DFT results

MoTe2, two-dimensional crystal, biaxially strained in plane by +4% by LAK -> electron affinity 4.29 eV